Calculations on the product complex of the gas-phase ligand exchange BBr3 + Al(CH3)2Cl → BBr2Cl + Al(CH3)2Br (singlet) with ωB97X-D3(BJ) yield an Al–Br distance (bond formed in the reaction) of 2.47 Å and a MBO(Al–Br) for the bond formed during the reaction of 0.59.
Calculations on the transition state of the gas-phase ligand exchange SiHBr3 + AlH3 → SiH2Br2 + AlH2Br (singlet path) with ωB97X-D3(BJ) yield a forming Al–Br bond length of 2.38 Å and a Mayer bond index for the forming Al-Br bond of 0.72.